First-principles data

a-In–Ga–Zn–O with cation ratio In:Ga:Zn = 3:1:2, nearest metal to an H on metal at interstitial H (charge -1); LAK on r²SCAN geometries (remark: such values missed their lab check; a learned potential made the glass; some sites aren't minima in HSE06; some sites include a lasting rearrangement of the glass; most sites probably have a lower form); ⁶⁷Zn nuclear quadrupole coupling constant C_Q (mean absolute value, 13 sites with Zn in that position) 15.2 MHz; min abs(C_Q) of ⁶⁷Zn over 13 sites where the atom is Zn 10.3 MHz; maximum absolute nuclear quadrupole coupling constant C_Q of zinc-67 among 13 sites where that atom is zinc 24.6 MHz; 1σ width of the distribution of zinc-67 quadrupolar coupling (C_Q) magnitudes over 13 Zn sites 4.8 MHz; ⁶⁷Zn NQCC magnitude abs(C_Q), averaged over the 6 sites where it is bonded to 3 O and 1 H 16.0 MHz; ⁶⁷Zn NQCC magnitude abs(C_Q), averaged over the 7 sites where it is bonded to 4 O and 1 H 14.6 MHz